{"compound": "amorphous InGaZnO4 (cooled at 3 K/ps)", "system": "Zn atom (bonded to 4 O; 2.67 Å from the defect) at an O vacancy holding one H (charge +1; as H on metal; the missing O was bonded to 2 Ga and 1 Zn; nearest metals Ga at 1.8 Å, Ga at 2.0 Å, Zn at 2.7 Å, Zn at 2.9 Å and Zn at 3.2 Å)", "method": "r2SCAN", "remark": "such values missed their lab check; a learned potential made the glass", "⁶⁷Zn C_Q [MHz]": 31.1, "asymmetry η_Q of the quadrupole coupling tensor": 0.44}
{"compound": "dehydrated a-SiO2 surface carrying free OH groups (1.4 per nm²) alongside strained, exposed Si atoms", "system": "C atom (bonded to 2 C and S) of intact adsorbed PhSH, areal coverage of 0.69 per square nanometer", "method": "r2SCAN on r2SCAN+rVV10 geometries", "remark": "one small patch, and a learned potential made the glass; the surface is metastable, as it has a lower form", "ground-state q_Bader(C) [e]": -0.23, "final-state Bader charge of C, including the core-hole charge [e]": -1.23, "change in adsorbate Bader electron population from the ground state to the core-hole state (overestimates electron transfer)": 0.12}